We ran transition-state theory on rev-vdW-DF2//r²SCAN+rVV10 on the ligand transfer F* + SOCl2 → Cl* + SOFCl, which hands Cl to a top Si atom (originally bonded to 3 O and 1 F) on amorphous SiO<sub>2</sub> with 4.1×10¹⁴ F atoms/cm² (surface area of 1.45 nm² per cell) (remark: r2SCAN+rVV10 missed its lab check on barriers; one patch of a glass that a learned potential made; the surface is metastable, as it has a lower form) and found that its log10 of the reaction rate per free site (s⁻¹) from the gas at 1 Torr and 150 °C is -20.5, its log10 of the reaction rate per free site (s⁻¹) from the gas at 1 Torr and 250 °C is -16.4, its log10 of the reaction rate per free site (s⁻¹) from the gas at 1 Torr and 350 °C is -13.6, its common logarithm of the elementary-step rate constant in s⁻¹ at 150 °C, referenced to the adsorbed state is -13.5, its common logarithm of the elementary-step rate constant in s⁻¹ at 250 °C, referenced to the adsorbed state is -8.6 and its common logarithm of the elementary-step rate constant in s⁻¹ at 350 °C, referenced to the adsorbed state is -5.3.

We ran transition-state theory on RPBE//r²SCAN+rVV10 on the etch step (*Si)(*SiH)2SiBr + HBr(g) → (*SiH)2SiBr2 + *SiH (HBr breaking the Si-Si back bond) on H/Si(110) at a coverage of one H on every top-layer Si atom (simulation cell of 1.25 nm²) (remark: r2SCAN+rVV10 missed its lab check on barriers) and found that its log10 of the reaction rate per free site in s⁻¹ from the gas phase at 1 Torr and 25 °C is -38.8, its log10 of the reaction rate per free site in s⁻¹ from the gas phase at 1 Torr and 250 °C is -20.7 and its log10 of the reaction rate per free site in s⁻¹ from the gas phase at 1 Torr and 600 °C is -11.0.

We ran transition-state theory on rev-vdW-DF2//r²SCAN+rVV10 on the etch step (*Ge)GeH2F + H(g) → *Ge• + GeH3F(g) (H• breaking the last Ge-Ge back bond) on Ge(111):H with one H per top Ge (surface area of 1.25 nm² per cell) (remark: r2SCAN+rVV10 missed its lab check on barriers; semilocal DFT tends to lower or remove radicals' barriers) and found that its log10 of the reaction rate per free site (s⁻¹) from the gas at 1 Torr and 25 °C is 5.5, its log10 of the reaction rate per free site (s⁻¹) from the gas at 1 Torr and 250 °C is 5.4 and its log10 of the reaction rate per free site (s⁻¹) from the gas at 1 Torr and 600 °C is 5.4.